DFT results

When substitutional F on the O site adjacent to substitutional La on the Hf site in HfO2 (No. 29) (charge +1, spin 1/2, on the O site with 3 Hf at a mean 2.10 Å, about C1 symmetry, nucleus: La with 7 O at 2.29 to 2.97 Å and 1 F at 2.46 Å, part of the defect, 2.31 Å from the atom with the most spin) is calculated with r²SCAN on HSE06 geometries (remark: a lower, rearranged state exists; the electron may be partly the host's own), the net spin within the atom's Voronoi cell is 0.034 electrons.

We ran DD-PBE0 on HSE06 geometries on substitutional P on the C site adjacent to substitutional Ti on the Si site in 4H-SiC (4H polytype, charge 0, spin 1/2, on the quasi-cubic site of C and the quasi-cubic site of Si, about Cs symmetry, nucleus: P with 3 Si at 2.15 to 2.16 Å and 1 Ti at 2.36 Å, part of the defect, 2.36 Å from the atom with the most spin) (remark: not fully relaxed) and found that its net spin within the atom's Voronoi cell is 0.025 electrons.